At the PET-OMat, by classical dynamics at 300 K level, MnAl3 in P-6m2 (temperature: 1000) shows a coefficient of linear thermal expansion (CLTE) at 300 K from MD simulations using a universal machine-learning potential of 15.5 10⁻⁶/K. At the PET-MAD, by classical dynamics at 300 K level, K2CaI4 in Pbam (temperature: 800) shows a coefficient of linear thermal expansion (CLTE) at 300 K from MD simulations using a universal machine-learning potential of 39.8 10⁻⁶/K.